Calculations on NH2 adsorbed on Ir(111) precovered with 2.5 Me-amd per nm² (1.61 nm² cell, Me-amd: N,N'-dimethylacetamidinate) with rev-vdW-DF2 (remark: this method missed its lab check on clean surfaces) yield a formation energy (against NH3(g) and H2(g)) of -0.17 eV.
With rev-vdW-DF2//r2SCAN+rVV10, we obtain for the reaction Ni(THF)2* + 2 Cl* → NiCl2(THF)2(g) at the added Ni atom (originally bonded to 4 Cl) on NiCl2(10-14) plus one NiCl2 unit (surface area of 1.44 nm² per cell) (remark: not checked against measurements) a desorption energy of the etch product of 1.88 eV.
Calculations on the band of the Hf-O stretch of OH bonded to Hf (one mode per cell) at the reacting site before the step O-H* + SiH3(NSi2H6) → O-SiH3* + disilazane on hydroxylated (-111) surface of monoclinic HfO2 with 2.3 terminal OH/nm² and 2.3 bridging OH/nm² (in-plane cell area of 1.3 nm²) with rev-vdW-DF2 (remark: not checked against measurements; less sure, as it couples to atoms that were held) yield an infrared intensity (per cell, field normal to the surface) of 25 km/mol.
With DFT (r2SCAN), we obtain for an O atom (bonded to 4 In at 2.14 to 2.43 Å) in amorphous phase of In-Ga-Zn-O with 10:1:1 cation stoichiometry (defect-free, melt-quenched sample 6) (remark: such values missed their lab check; a learned potential made the glass; the sign means little, as η is near 1) a quadrupole coupling C_Q of ¹⁷O of -3.08 MHz and a field-gradient asymmetry η of 0.90.
Calculations on a Zn atom (bonded to 5 O; to 4 O without the defect; 2.66 Å from the defect) at interstitial H (charge -1; as a hydroxyl; nearest metals Zn at 2.5 Å, Zn at 2.7 Å, In at 2.7 Å, In at 3.0 Å and In at 3.0 Å) in indium zinc oxide (amorphous, 2 In per 1 Zn) with HSE06 on r2SCAN geometries (remark: such values missed their lab check; a learned potential made the glass; the structure isn't a minimum in HSE06; it may ionize in a larger cell; metals trap two of the electrons, and in HSE06 such forms are almost never as stable as charge +1; includes a lasting rearrangement of the glass) yield a quadrupole coupling C_Q of ⁶⁷Zn of -25.9 MHz.
Calculations on an O atom (neighbours Zn at 1.98 Å (which has 5 O), Zn at 2.08 Å (6 O), In at 2.14 Å (5 O), In at 2.18 Å (5 O)) in amorphous phase of In-Ga-Zn-O with 3:1:1 cation stoichiometry (defect-free, melt-quenched sample 8) with DFT (r2SCAN) (remark: not checked against measurements; a learned potential made the glass) yield an initial-state O 1s binding-energy shift (relative to its element's mean in the defect-free film) of -0.25 eV.
With r2SCAN ΔSCF, we obtain for an In atom (with a share of the trapped electrons; neighbours O at 2.13, 2.19 and 2.36 Å; nearest metal Zn at 2.66 Å; 3.1 Å from the defect) at interstitial H (charge -1; as a hydroxyl; nearest metals Zn at 2.3 Å, Zn at 2.6 Å, In at 2.7 Å, In at 2.7 Å and In at 3.0 Å) in indium zinc oxide (amorphous, 5 In per 1 Zn) (remark: not checked against measurements; a learned potential made the glass; it may ionize in a larger cell; metals trap two of the electrons, and in HSE06 such forms are almost never as stable as charge +1; includes a lasting rearrangement of the glass; without the cell's charged background, about 0.2 eV higher per unit of positive charge) a core-level In 3d binding-energy shift (relative to its element's mean in the defect-free film) of -0.25 eV.
Calculations on the reaction CFO* → CF* + O* on Rh(100) with rev-vdW-DF2 (remark: this method missed its lab check) yield an activation barrier from the adsorbed reactant of 1.06 eV.
With RPBE//rev-vdW-DF2, we obtain for the surface reaction SiH2CH3_ads → CH3_ads + SiH2_ads at the Si/Ti-terminated (0001) surface of Ti5Si3 (remark: the program warned about an electronic state) an activation barrier from the adsorbed reactant of 1.49 eV.
With HSE06 ΔSCF on r2SCAN geometries, we obtain for the B–F complex (B_C–F_i) in 4H-SiC (4H polytype, charge +2, on the C site with 4 Si at 1.89 Å, atom: Si with 3 C at 1.82 to 1.83 Å and 1 F at 1.85 Å, 1.9 Å from the defect) (remark: such values missed their lab check; the frozen core may make Si's shifts 10 to 20% too large) a core-level Si 2p binding-energy shift (relative to the same site in the perfect crystal) of 1.99 eV and a core-level Si 2p binding-energy shift (relative to the mean over Si's sites in the perfect crystal) of 2.01 eV.
Calculations on the removal of one surface atom as SiI4(g) on Si(110):H, one H on each top Si atom, after substituting I for 9.6 H per nm² (surface area of 1.25 nm² per cell) with r2SCAN+rVV10 (remark: not checked against measurements; a rebuilt layer, which a real surface needn't reach; an upper bound) yield a removal energy (at the easiest site found, with any ligands taken from the surface) of 3.31 eV.
Calculations on the reaction Hf(MeCp)2(NH3)* → Hf(MeCp)(NH3)* + (MeCp)* on Hf/N-terminated HfN(100) with rev-vdW-DF2 yield a Hf-C distance in the transition state (breaking bond) of 3.34 Å, a magnitude of the transition state's imaginary frequency (rigid slab) of 35 cm-1, a net Bader charge on the adsorbate in the transition state of -0.24 e and a zero-point correction to the forward barrier of 0.05 eV.
With rev-vdW-DF2, we obtain for the reaction AlH3(N(CH3)3)* → AlH3* + N(CH3)3* on Al/Ir-terminated IrAl(110) precovered with 9.8 F per nm² (in-plane cell area 1.02 nm²) (remark: this method missed its lab check on clean surfaces' barriers; the surface itself rearranges; a bond is so stretched that an adsorbate may be little more than its pieces; the layer rearranges into a lower form than its reference; it may split as it lands; the layer has a lower arrangement that the search missed; counts from the reactant's rearranged layer; the search may have missed a lower arrangement of the layer; may include a further rebuilding of the surface; no saddle was found on the path) an energy of the proposed path's top above the adsorbed reactant of 0.93 eV.
With r2SCAN+rVV10, we obtain for the etch step (*N)2SnF2 + HF(g) → (*N)SnF3···*NH (HF adding across the Sn-N back bond; once the site has reacted with 1 HF; Sn in place of the reacting Si atom; the site also has a dative bond to *NH2) on β-Si3N4(0001) surface with 6.0 NH2 groups and 6.0 NH groups per nm² (simulation cell of 1.50 nm²) (remark: not checked against measurements) an adsorption energy before reaction (negative if bound) of -0.87 eV and a reaction energy (from the separated reactants to the product) of -0.97 eV.
Calculations on an O atom (bonded to 4 Ga; to 3 Ga without the defect; 3.07 Å from the defect) at an O vacancy with one H 2.5 Å away (charge -1; as H on metal; the missing O was bonded to 3 Ga; the metals nearest to the vacant site are Ga at 1.1 Å, Ga at 1.6 Å, Ga at 2.5 Å, Ga at 3.1 Å and Ga at 3.4 Å) in a-Ga2O3 with LAK on r2SCAN geometries (remark: such values missed their lab check; a learned potential made the glass; metals trap two of the electrons) yield a quadrupole coupling C_Q of ¹⁷O of -2.21 MHz.
With HSE06 on r2SCAN geometries, we obtain for an O atom (bonded to 2 In and 1 Ga; 3.05 Å from the defect) at an O vacancy holding two H (charge 0; as two H on metals; the missing O was bonded to 1 In and 2 Ga; nearest metals Ga at 2.0 Å, Ga at 2.1 Å, In at 2.4 Å, In at 2.9 Å and Ga at 3.6 Å) in indium gallium oxide (amorphous, 2 In per 1 Ga) (remark: such values missed their lab check; a learned potential made the glass) a quadrupole coupling C_Q of ¹⁷O of 4.85 MHz.
With rev-vdW-DF2//r2SCAN+rVV10, we obtain for the etch step CCl4(g) → CCl3 (on 2 Al) + Cl (on 1 Al), where the CCl3 is held only through its Cl, with no bond from its C to the surface (CCl4 breaking its C-Cl bond) on clean AlN(10-10) surface (simulation cell of 0.93 nm²) (remark: not checked against measurements; a far lower form of the product probably exists) a reverse barrier of 0.25 eV.
With BEEF-vdW on rescaled rev-vdW-DF2 geometries, we obtain for B at a subsurface interstitial site of the Al/Rh-terminated RhAl(110) surface (B: 1.3 at./nm², strongest-binding site ≤ 2.15 Å deep) (remark: the same calculation in rev-vdW-DF2 missed its lab check on pure metals) an absorption energy (B taken from gaseous BH3 minus 3/2 H2, negative if exothermic) of 0.68 eV and an energy relative to B on the surface of 0.77 eV.
With B3LYP-D4/C-PCM, we obtain for the aqueous cleavage of the Mo-O bond of MoO2(OH)-OMoO2OH (a cluster model of MoO3) by HF2⁻ with NH4⁺ (3 further explicit waters, etchant at 1 mol/L, its parts already together, a path on which the metal first binds the new group) (remark: this method missed its lab check; a lower path may exist; the metal has fewer neighbors than in many solids, so may react far more easily than its film; the metal may hold too few waters; ωB97M-V's barriers on metals are below measured ones; forms with a further bridge, which can be much lower, were left out) a Gibbs energy rise at 25 °C (between the two points that set ωB97M-V's barrier) of 36.1 kJ/mol.
With rev-vdW-DF2, we obtain for CHCCHCHO adsorbed on Pt(111) a net Bader charge on the adsorbate of -0.33 e, a work function change on adsorption (one adsorbate per 1.29 nm²) of -0.66 eV and a highest harmonic wavenumber of the adsorbate of 3035 cm-1.
With hybrid DFT (HSE06), we obtain for Ga_As near the interface of Al2O3-capped, cation-terminated In0.5Ga0.5As(001) (interface 1 (Al2O3 on the upper cation-terminated (001) face of In0.5Ga0.5As), 2.6 Å into In0.5Ga0.5As, bonded to 2 Ga + 2 In) (remark: one site in one model; one charge is only metastable; includes a wider rearrangement of the stack; not converged with the cell's size; this method missed its lab check) a transition level above valence band of In0.5Ga0.5As (0/-1) of 1.23 eV, a transition level below conduction band of In0.5Ga0.5As (0/-1) of -0.71 eV, a transition level above valence band of amorphous Al2O3 (0/-1) of 3.61 eV, a transition level below conduction band of amorphous Al2O3 (0/-1) of 1.83 eV, a transition level above valence band of In0.5Ga0.5As (0/-2) of 1.09 eV and a transition level below conduction band of In0.5Ga0.5As (0/-2) of -0.57 eV.
With r2SCAN+rVV10, we obtain for the etch step NF3(g) → F (on 2 Zr) + NF2 (near the surface, with no covalent bond to it) (NF3 breaking its N-F bond) on bare m-ZrO2(001) surface (surface area of 1.07 nm² per cell) (remark: not checked against measurements; the surface is metastable, as it has a lower form) an adsorption energy before reaction (negative if bound) of -0.48 eV and a reaction energy (from the separated reactants to the product) of -1.15 eV.
With PBE0-D4//rev-vdW-DF2, we obtain for solid Re(C8H7)(CO)3 (C8H7 has SMILES C1=Cc2ccc[c-]2C1) (molecular crystal, space group P-1, 2 formula units per primitive cell) (remark: the same calculation in rev-vdW-DF2 missed its lab check on differences between like compounds) a static sublimation energy (no vibrations) of 99.8 kJ/mol, a sublimation enthalpy at 298 K of 94.1 kJ/mol and a D4 dispersion part of the static sublimation energy of 97.1 kJ/mol.
With DFT-PBEsol, we obtain for the band of the Si-H stretch of SiH bonded to two Ge and Si (one mode per cell) at the reacting site after the step Si2H6(g) → Si2H5* + H* (at the two atoms of one dimer (bare Si and bare Si)) on clean Si0.5Ge0.5(001) (2 × 1) (in-plane cell area of 2.5 nm²) (remark: the product may have lower forms) a mean length of the stretching bonds of 1.508 Å.
With RPBE, we obtain for F in an interstitial position (F_i) in Co (space group No. 194) (FM, at 1 bar F2, compound formation neglected) (remark: not checked against measurements) a log10 of the solubility in F atoms per host atom (100 °C) of -26.8, a log10 of the solubility in F atoms per host atom (400 °C) of -16.7 and a log10 of the solubility in F atoms per host atom (800 °C) of -12.0.
With DFT (r2SCAN), we obtain for an O atom (bonded to 1 In and 3 Zn; 2.54 Å from the defect) at an O vacancy holding one H (charge +1; as H on metal; the missing O was bonded to 2 In and 2 Zn; nearest metals Zn at 1.8 Å, In at 2.0 Å, In at 2.5 Å, Zn at 2.7 Å and In at 3.5 Å) in amorphous phase of In-Ga-Zn-O with 2:1:3 cation stoichiometry (remark: such values missed their lab check; a learned potential made the glass) a quadrupole coupling C_Q of ¹⁷O of 1.38 MHz and a field-gradient asymmetry η of 0.86.
Calculations on the reaction O-H* + SiH3(NiPr2) → O-SiH3* + HNiPr2 (first ligand exchange) on hydroxylated α-Al2O3 ((0001)) with surface densities of 5.1 terminal and 5.1 bridging OH per nm² (A = 1.37 nm² per surface cell) with r2SCAN+rVV10 (remark: not checked against measurements) yield an adsorption energy before reaction (negative if bound) of -0.75 eV, a reaction energy (from the separated reactants to the separated products) of -0.88 eV, a reaction energy (from the separated reactants to the adsorbed products, before desorption) of -1.46 eV and a desorption energy of the gaseous product of 0.58 eV.
With r2SCAN-D4//ωB97X-D3(BJ), we obtain for the association complex formed by WH2Cl4 and AlH3 in the gas phase before they exchange ligands to yield WH3Cl3 and AlH2Cl (singlet spin state) (remark: not checked against measurements) an enthalpy at 298 K relative to the separated reactants of -113.5 kJ/mol.
Calculations on W replacing B (W_B) in zincblende BP (neutral charge state with 1 unpaired electron) with r2SCAN + T-matrix (remark: not checked against measurements; leaves out scattering by the defect's spin or reorientation; rough, as its electronic state depends on the k-points; the force constants are rough; sensitive to a small gap between the defect's levels) yield a lowest resonant phonon-scattering frequency (sharp or broad, from the scattering phase shifts) of 2.9 THz.
Calculations on the band of the rock of CH3 bonded to N (mixed with the antisymmetric N-C stretch of CH3 bonded to N; the 3rd highest in wavenumber of 4 such; 6 modes per cell) at the reacting site after the step C-H* + Hf(NMe2)4 → C-Hf(NMe2)3* + HNMe2 on (111)-oriented diamond with hydrogen termination (one H per topmost C) (in-plane cell area of 0.9 nm²) with r2SCAN+rVV10 (remark: the product may have lower forms) yield a harmonic wavenumber of the band's lowest mode of 1075 cm-1 and a harmonic wavenumber of the band's highest mode of 1095 cm-1.
Calculations on an O vacancy near the interface of amorphous HfO2 on single-layer WS2 (3.2 Å into the amorphous HfO2 from interface 1, total charge 0, reaction: among the atoms of the O vacancy + H2, a step that breaks Hf-H and forms Hf-H) with HSE06+D3(BJ) (remark: one path at one site in one model; a more direct path may be much lower; a doubtful saddle; no saddle lies above both ends; not checked against measurements) yield an energy of the transition state relative to the neutral site alone and H2 in the gas of -0.45 eV.
Calculations on wurtzite BeO doped with 25% Zn on the cation sites (zero stress, single Be36Zn12O48 SQS, monodomain state) with r2SCAN+rVV10 (remark: not checked against measurements) yield a piezoelectric constant d33 of 2.3 pm/V, a piezoelectric constant d31 of -1.3 pm/V, a piezoelectric constant d15 of -1.9 pm/V and a piezoelectric constant d33,f of a clamped film (along c) of 1.61 pm/V.